DFT results

When orthorhombic NbNiRu (Amm2) is calculated with DFT-r2SCAN, the ρλ along the worst axis is 25.0 ×10⁻¹⁶ Ω m² and the spin polarisation of the current is 10 %.
When monoclinic Sr2MgReN4 (P21/m) is calculated with DFT-r2SCAN, the ρλ along the worst axis is 558 ×10⁻¹⁶ Ω m².
When Hf4AgIn5 (P4/mmm) is calculated with DFT-r2SCAN, the ρλ along the worst axis is 21.3 ×10⁻¹⁶ Ω m².
When monoclinic Y2NiAu (P21/m) is calculated with DFT-r2SCAN, the ρλ along the worst axis is 26.7 ×10⁻¹⁶ Ω m².
We ran DFT-r2SCAN on monoclinic La3Sc2Ga4 (C2/m) and found that its ρλ along the worst axis is 44.6 ×10⁻¹⁶ Ω m².
When rhombohedral Sc4CuZn2Al (R-3m) is calculated with DFT-r2SCAN, the ρλ along the worst axis is 15.3 ×10⁻¹⁶ Ω m².
When tetragonal PdCuAu (I4mm) is calculated with DFT-r2SCAN, the ρλ along the worst axis is 11.1 ×10⁻¹⁶ Ω m².
When Sr3Pd6As4P2 (Immm) is calculated with DFT-r2SCAN, the ρλ along the worst axis is 49.5 ×10⁻¹⁶ Ω m².